Sr$_3$Ag$_2$Mg$_2$P$_4$ (space group P$\bar{3}$m1) by DFT (LDA) => energy of formation -0.92 eV/atom
Ga$_3$AlBP$_5$ (space group R3m) by DFT (PBEsol) => energy of formation -0.29 eV/atom